According to the study of doping limits (r2SCAN, against HSE06's band edges), PbMg2O4 [P4122] has an E_F − E_V at the p-type doping limit of 1.36 eV and an n-type Fermi-level limit below E_C of -0.12 eV.
According to the study of doping limits (r2SCAN, against HSE06's band edges), chalcopyrite BeSnAs2 has an E_F − E_V at the p-type doping limit of -0.37 eV and an n-type Fermi-level limit below E_C of 0.08 eV.